Computed values

RPBE gives the (001) surface of AuBe (P213) (7.0 Å film) a density of states within about 0.2 eV of the Fermi level of 0.249 states/eV per atom.
DFT-PBE gives a neutral Al vacancy (site 1 of 2) in defect chalcopyrite CdAl₂Te₄ (35-atom cell) a mean outward shift of the defect site's first shell of neighbours of -0.496 Å and a largest shift of a host atom of 0.919 Å.